| compound | case | theory | remark | result |
|---|---|---|---|---|
| gaseous W(O)H2⁺ | doublet, cation of: dihydridooxotungsten | ωB97X-D3(BJ) | - | zero-point vibrational energy (ZPVE) 0.461 eV |
| HCl-induced Ge–O bond rupture in the germanium model cluster GeH2(GeH3)–OH in aqueous media | 3 further explicit waters, etchant at 1 mol/L, its parts already together, associative path | PBE0-D3(BJ)/SMD//B3LYP-D4 | this method missed its lab check | ΔG(separated reactants → reactant complex) at 25 °C 7.9 kJ/mol; ΔG‡(TS1) relative to separated reactants (Ge–Cl formation + 2 H transfers, 25 °C) 24.7 kJ/mol; Gibbs free energy of the intermediate (adduct) relative to the separated reactants at 25 °C -2.1 kJ/mol; Gibbs energy ΔG of the post-reactive complex relative to the reactants at infinite separation (25 °C) -2.0 kJ/mol |
| elementary step RuO(acac)* → RuO* + acac* over the Ru(10-15) slab | acac: acetylacetonate | RPBE//rev-vdW-DF2 | this method puts whole depositions too far uphill | ΔEr (each adsorbed species calculated separately) -0.54 eV |
| gaseous TiCpCl2 | - | ωB97X-D3(BJ) | - | electric dipole moment 3.92 D |